First-principles data

At the ωB97M-V//ωB97X-D3(BJ) level, the protolytic elimination of HF from SiF4 + CH3CH2OH to form SiF3OCH2CH3 in the gas phase shows a reaction enthalpy at 298 K of 24.1 kJ/mol, a Gibbs energy of reaction at 100 °C and 1 bar of 24.2 kJ/mol, a Gibbs energy of reaction at 200 °C and 1 bar of 24.8 kJ/mol, a Gibbs energy of reaction at 300 °C and 1 bar of 25.3 kJ/mol and a Gibbs energy of reaction at 400 °C and 1 bar of 25.9 kJ/mol.
According to PBE0-D3(BJ)//ωB97X-D3(BJ), the gas-phase ligand exchange W((CH3)3CN)2(N(CH3)2)2 + SiH2Cl2 → W((CH3)3CN)2(N(CH3)2)Cl + SiH2ClN(CH3)2 (remark: not checked against measurements) has a reaction enthalpy at 298 K of -47.2 kJ/mol.
According to ωB97M-V//ωB97X-D3(BJ), the gas-phase insertion ScCp2Cl + SiF2 → Sc(SiClF2)Cp2 (remark: this method missed its lab check on transition metals' reaction enthalpies; the bond is only partly broken in the product) has a reaction enthalpy at 298 K of -85.1 kJ/mol, a Gibbs energy of reaction at 100 °C and 1 bar of -17.5 kJ/mol, a Gibbs energy of reaction at 200 °C and 1 bar of 1.0 kJ/mol, a Gibbs energy of reaction at 300 °C and 1 bar of 19.3 kJ/mol and a Gibbs energy of reaction at 400 °C and 1 bar of 37.5 kJ/mol.
At the PBE0-D3(BJ)//ωB97X-D3(BJ) level, the insertion reaction WOCl4 + GeH2 → WO(GeH2Cl)Cl3 in the gas phase (remark: the same calculation in ωB97M-V missed its lab check on transition metals' reaction enthalpies) shows a reaction enthalpy at 298 K of -185.6 kJ/mol.
According to r²SCAN-D4//ωB97X-D3(BJ), the gas-phase reaction Co(tmeda)Cl2 + O → Co(CH3N(CH2)CH2CH2N(CH3)CH3)Cl2 + OH (tmeda: tetramethylethylenediamine) (remark: the same calculation in ωB97M-V missed its lab check on transition metals' reaction enthalpies; spin-contaminated) has a reaction enthalpy at 298 K of -123.1 kJ/mol.
According to r²SCAN-D4//ωB97X-D3(BJ), the gas-phase abstraction Cu(P(CH3)3)(acac) + CH3 → Cu(P(CH2)(CH3)2)(acac) + CH4 (acac: acetylacetonate) (remark: the same calculation in ωB97M-V missed its lab check on transition metals' reaction enthalpies) has a reaction enthalpy at 298 K of -32.3 kJ/mol.
According to ωB97M-V//ωB97X-D3(BJ), the vapor-phase protolysis WOCl4 + CH3CH(CH3)OH -> WO(CH3CH(CH3)O)Cl3 + HCl (remark: this method missed its lab check on transition metals' reaction enthalpies) has a reaction enthalpy at 298 K of -42.7 kJ/mol, a Gibbs energy of reaction at 100 °C and 1 bar of -32.5 kJ/mol, a Gibbs energy of reaction at 200 °C and 1 bar of -29.2 kJ/mol, a Gibbs energy of reaction at 300 °C and 1 bar of -25.8 kJ/mol and a Gibbs energy of reaction at 400 °C and 1 bar of -22.4 kJ/mol.
According to r²SCAN-D4//ωB97X-D3(BJ), the gas-phase silylation Rh(EtCp)(cod) + SiH4 → Rh(SiH3)(cod) + EtCpH (EtCpH: 1-ethylcyclopentadiene, cod: 1,5-cyclooctadiene) (remark: not checked against measurements) has a reaction enthalpy at 298 K of 171.8 kJ/mol.
According to PW6B95-D3(BJ)//ωB97X-D3(BJ), the protolytic elimination of HBr from Sc(NH2)2Br + NH3 to form Sc(NH2)3 in the gas phase (remark: the same calculation in ωB97M-V missed its lab check on transition metals' reaction enthalpies) has a reaction enthalpy at 298 K of 128.0 kJ/mol.
According to CCSD(T)//ωB97X-D3(BJ), the insertion reaction TaCl5 + SiHCl → Ta(SiHCl2)Cl4 in the gas phase (remark: the same calculation in ωB97M-V missed its lab check on transition metals' reaction enthalpies; an atom bridges the metal and another atom in the product) has a reaction enthalpy at 298 K of -163.8 kJ/mol.
According to r²SCAN-D4//ωB97X-D3(BJ), the gas-phase oxygen transfer PtCl2(CO)2 + N2O → PtOCl2(CO)2 + N2 (remark: the same calculation in ωB97M-V missed its lab check on transition metals' reaction enthalpies; a species has a lower, rearranged form; strong spin-orbit coupling is left out) has a reaction enthalpy at 298 K of 165.3 kJ/mol.
According to r²SCAN-D4//ωB97X-D3(BJ), the protolytic elimination of HCl from Nb(OH)Cl4 + H2O to form Nb(OH)2Cl3 in the gas phase (remark: the same calculation in ωB97M-V missed its lab check on transition metals' reaction enthalpies) has a reaction enthalpy at 298 K of -4.9 kJ/mol.
According to PBE0-D3(BJ)//ωB97X-D3(BJ), the vapor-phase conversion of MoBr4 to Mo((CH3)3CNH)Br3 by protonolysis with (CH3)3CNH2 (byproduct HBr) (remark: the same calculation in ωB97M-V missed its lab check on transition metals' reaction enthalpies) has a reaction enthalpy at 298 K of 15.2 kJ/mol.
According to ωB97M-V//ωB97X-D3(BJ), the gas-phase abstraction TiCpCl3 + SiCl3 → TiCpCl2 + SiCl4 (remark: this method missed its lab check on transition metals' reaction enthalpies) has a reaction enthalpy at 298 K of -138.7 kJ/mol, a Gibbs energy of reaction at 100 °C and 1 bar of -131.9 kJ/mol, a Gibbs energy of reaction at 200 °C and 1 bar of -129.8 kJ/mol, a Gibbs energy of reaction at 300 °C and 1 bar of -127.7 kJ/mol and a Gibbs energy of reaction at 400 °C and 1 bar of -125.6 kJ/mol.
According to r²SCAN-D4//ωB97X-D3(BJ), the gas-phase protolysis Mo((CH3)3CN)2(N(CH3)2)2 + H2O2 → Mo((CH3)3CN)2(N(CH3)2)(OOH) + HN(CH3)2 (remark: the same calculation in ωB97M-V missed its lab check on transition metals' reaction enthalpies) has a reaction enthalpy at 298 K of -44.7 kJ/mol.
According to ωB97M-V//ωB97X-D3(BJ), the vapor-phase conversion of Al(CH3)2Cl to Al(CH3C(O)O)(CH3)Cl by protonolysis with CH3C(O)OH (byproduct CH4) has a reaction enthalpy at 298 K of -213.8 kJ/mol, a Gibbs energy of reaction at 100 °C and 1 bar of -195.3 kJ/mol, a Gibbs energy of reaction at 200 °C and 1 bar of -190.4 kJ/mol, a Gibbs energy of reaction at 300 °C and 1 bar of -185.5 kJ/mol and a Gibbs energy of reaction at 400 °C and 1 bar of -180.5 kJ/mol.
According to ωB97M-V//ωB97X-D3(BJ), the gas-phase oxidative addition Rh(C2H4)Cp + H2S → RhH(C2H4)Cp(SH) (remark: this method missed its lab check on transition metals' reaction enthalpies) has a reaction enthalpy at 298 K of -113.6 kJ/mol, a Gibbs energy of reaction at 100 °C and 1 bar of -56.0 kJ/mol, a Gibbs energy of reaction at 200 °C and 1 bar of -40.4 kJ/mol, a Gibbs energy of reaction at 300 °C and 1 bar of -25.1 kJ/mol and a Gibbs energy of reaction at 400 °C and 1 bar of -9.8 kJ/mol.
According to ωB97M-V//ωB97X-D3(BJ), the vapor-phase conversion of IrCl(CO)3 to Ir(CH3N(CH3)NH)(CO)3 by protonolysis with (CH3)2NNH2 (byproduct HCl) (remark: this method missed its lab check on transition metals' reaction enthalpies) has a reaction enthalpy at 298 K of 77.1 kJ/mol, a Gibbs energy of reaction at 100 °C and 1 bar of 88.8 kJ/mol, a Gibbs energy of reaction at 200 °C and 1 bar of 92.5 kJ/mol, a Gibbs energy of reaction at 300 °C and 1 bar of 96.0 kJ/mol and a Gibbs energy of reaction at 400 °C and 1 bar of 99.5 kJ/mol.
According to PBE0-D3(BJ)//ωB97X-D3(BJ), the gas-phase abstraction Mo(PhMe)2 + H → Mo(cyclo[C(CH2)CHCHCHCHCH])(PhMe) + H2 (remark: the same calculation in ωB97M-V missed its lab check on transition metals' reaction enthalpies) has a reaction enthalpy at 298 K of -59.8 kJ/mol.
According to PBE0-D3(BJ)//ωB97X-D3(BJ), the gas-phase ligand exchange Ir(acac)(cod) + AlCl3 → Ir(cod)Cl + Al(acac)Cl2 (acac: acetylacetonate, cod: 1,5-cyclooctadiene) (remark: not checked against measurements) has a reaction enthalpy at 298 K of -73.8 kJ/mol.